DFT results

crystal  case  method  zero-point energy [eV]
gaseous TiCl3(dmae)  name: trichloro(2-dimethylaminoethoxo)titanium  ωB97X-D3(BJ)  4.143
gaseous CoCp(SMe2)  name: (cyclopentadienyl)(dimethyl sulfide)cobalt  ωB97X-D3(BJ)  4.409
gaseous ScPhCl2  name: dichloro(phenyl)scandium  ωB97X-D3(BJ)  2.523
gaseous Ti(OMe)4(OMe2)⁺  doublet, cation of: (dimethyl ether)tetramethoxotitanium  ωB97X-D3(BJ)  6.771
gaseous SbCl3(NMe3)  name: trichloro(trimethylamine)antimony  ωB97X-D3(BJ)  3.461
gaseous Cr(C2Me2)(CO)4⁻  doublet, anion of: (2-butyne)tetracarbonylchromium  ωB97X-D3(BJ)  3.251
gaseous BMe2(acac)⁺  doublet, cation of: (acetylacetonato)dimethylborane  ωB97X-D3(BJ)  5.204
gaseous Hf(OMe)4(OMe2)  name: (dimethyl ether)tetramethoxohafnium  ωB97X-D3(BJ)  6.762